PBE+D3(BJ) run on CaCdAsI in Pmm2, at 1 GPa finished: electron band mass = 0.21 m₀